DFT results

r²SCAN run on am-InGaZnO4, O atom (bonded to 2 In and 1 Ga; 2.29 Å from the defect) at interstitial H (charge +1; as a hydroxyl; nearest metals Zn at 2.2 Å, Zn at 2.4 Å, In at 2.5 Å, Ga at 2.7 Å and Ga at 2.8 Å) (remark: such values missed their lab check; a learned potential made the glass) finished: quadrupole coupling C_Q of ¹⁷O = 5.94 MHz, field-gradient asymmetry η = 0.66